With DFT (PBEsol), we obtain for U3Si (I4/mmm, no. 139) (relaxed from C2/m) a calculated band gap of 0.00 eV. Measurements on U3Si (phase not stated) find a band gap of 0 eV (metallic, no gap).

Calculations on LaCuOTe (P4/nmm, no. 129) with DD-r2SCANH yield a calculated band gap of 2.37 eV. Experimentally, LaCuOTe (P4/nmm) has a band gap of 2.3 eV (ZrCuSiAs type, direct).